First-principles data

## monoclinic NaKSO4 in Cc
DFT (r2SCAN) results
density ρ: 2.42 g/cc
energy above the convex hull of competing phases: 32 meV/atom
cohesive energy: 4.30 eV per atom

## Fe in Im-3m, no spin
DFT (r2SCAN) results
density ρ: 9.14 g/cc
cohesive energy: 3.61 eV per atom
DOS at EF: 2.646 per eV per atom
experiment: Fe (Im-3m): cohesive energy = 4.28 eV per atom; Fe (α bcc, Im-3m): density = 7.9 g/cm³

## orthorhombic KRbS in Pnma
r²SCAN+rVV10 results
density ρ: 2.74 g/cc
energy above the convex hull of competing phases: -22 meV/atom
cohesive energy: 2.88 eV per atom

## orthorhombic Ga2IrZr in Cmcm, spin polarisation off
DFT (r2SCAN) results
density ρ: 10.57 g/cc
cohesive energy: 5.39 eV per atom
DOS at EF: 0.37 per eV per atom

## cubic IrCaLi in F-43m
DFT (r2SCAN) results
density ρ: 6.13 g/cc
cohesive energy: 3.49 eV per atom

## YVO4 in I41/amd
r²SCAN+U results
density ρ: 4.24 g/cc
energy above the convex hull of competing phases: -196 meV/atom
experiment: density = 4.23 g/cm³ (single crystal, 300 K)

## La4Sb3 in I-43d
DFT (r2SCAN) results
density ρ: 6.65 g/cc
energy above the convex hull of competing phases: 8 meV/atom
cohesive energy: 4.67 eV per atom
DOS at EF: 1.18 per eV per atom

## orthorhombic VNpB4 in Pbam
DFT (r2SCAN) results
density ρ: 9.00 g/cc
energy above the convex hull of competing phases: -5 meV/atom
cohesive energy: 6.33 eV per atom
DOS at EF: 0.38 per eV per atom

## Mn5As4 in P63/mcm
DFT (r2SCAN) results
density ρ: 6.48 g/cc
cohesive energy: 3.29 eV per atom
DOS at EF: 0.21 per eV per atom

## Lu2Sc2ReNi3 in Pn-3m
DFT (r2SCAN) results
density ρ: 9.79 g/cc
energy above the convex hull of competing phases: 141 meV/atom
cohesive energy: 5.06 eV per atom
DOS at EF: 0.56 per eV per atom

## Ba2MoF6 in Cmce
r²SCAN+U results
density ρ: 4.76 g/cc
energy above the convex hull of competing phases: 83 meV/atom

## L21 VCo2Si, spin polarisation off
DFT (r2SCAN) results
density ρ: 7.46 g/cc
cohesive energy: 4.96 eV per atom
DOS at EF: 2.089 per eV per atom

## hexagonal CuNdSi in P6_3/mmc
DFT (r2SCAN) results
density ρ: 6.43 g/cc
energy above the convex hull of competing phases: -43 meV/atom
DOS at EF: 0.42 per eV per atom

## orthorhombic FeCuCs2Cl6 in Imm2
DFT (r2SCAN) results
density ρ: 3.74 g/cc
cohesive energy: 3.31 eV per atom

## Ba2CrZn2As2O2 in I4/mmm
DFT (r2SCAN) results
density ρ: 6.14 g/cc
cohesive energy: 4.02 eV per atom

## rhombohedral CrZnF6 in R-3
r²SCAN+U results
density ρ: 4.02 g/cc
energy above the convex hull of competing phases: -33 meV/atom

## tetragonal YCaH5 in P4/mmm
r²SCANh results
density ρ: 3.03 g/cc
energy above the convex hull of competing phases: 61 meV/atom

## monoclinic H4POCl in Cm
r²SCAN+rVV10 results
density ρ: 1.53 g/cc
energy above the convex hull of competing phases: 134 meV/atom
cohesive energy: 3.03 eV per atom

## trigonal TiFe3KO7 in P312
r²SCAN+U results
density ρ: 3.81 g/cc
energy above the convex hull of competing phases: 9 meV/atom

## tetragonal Ga2AuTe4 in I4/m
DFT (r2SCAN) results
density ρ: 6.57 g/cc
energy above the convex hull of competing phases: 66 meV/atom
cohesive energy: 2.85 eV per atom
DOS at EF: 0.47 per eV per atom

## Bi5Te4I in R3m
r²SCAN+D4 results
density ρ: 7.63 g/cc
energy above the convex hull of competing phases: 14 meV/atom
DOS at EF: 0.02 per eV per atom

## cubic calcium pernitride in Pa-3
r²SCAN+rVV10 results
density ρ: 2.65 g/cc
cohesive energy: 4.54 eV per atom

## triclinic VRuO2F6 in P1
r²SCAN+U results
density ρ: 3.61 g/cc
energy above the convex hull of competing phases: 30 meV/atom
DOS at EF: 0.45 per eV per atom

## gamma-Ta2Ba4O9 in P6_3/m
DFT (r2SCAN) results
density ρ: 6.59 g/cc
cohesive energy: 6.54 eV per atom

## orthorhombic RuFeZnO4 in Imma
r²SCAN+U results
density ρ: 6.25 g/cc
energy above the convex hull of competing phases: 42 meV/atom
DOS at EF: 0.13 per eV per atom

## cubic Ga4Cu3LaO12 in Im-3
DFT (r2SCAN) results
density ρ: 6.70 g/cc
cohesive energy: 4.81 eV per atom

## tetragonal TiFeLiO4 in P4_122
r²SCAN+U results
density ρ: 4.01 g/cc
energy above the convex hull of competing phases: 25 meV/atom

## tetragonal Mn2RbS2 in I4/mmm
DFT (PBE) results
density ρ: 4.10 g/cc
energy above the convex hull of competing phases: 87 meV/atom
cohesive energy: 3.70 eV per atom

## trigonal CdNa2Se2 in P3m1
DFT (r2SCAN) results
density ρ: 4.18 g/cc
energy above the convex hull of competing phases: 32 meV/atom
cohesive energy: 2.71 eV per atom

## monoclinic Pd3Ni2Cl10 in C2/m
r²SCAN+U+rVV10 results
density ρ: 4.15 g/cc
energy above the convex hull of competing phases: 43 meV/atom

## hexagonal InZnSr in P-6m2
DFT (r2SCAN) results
density ρ: 5.39 g/cc
cohesive energy: 2.32 eV per atom
DOS at EF: 0.45 per eV per atom

## RhO2 in P42/mnm
DFT (r2SCAN) results
density ρ: 7.18 g/cc
energy above the convex hull of competing phases: -206 meV/atom
cohesive energy: 4.66 eV per atom
DOS at EF: 0.44 per eV per atom
experiment: density = 7.2 g/cm³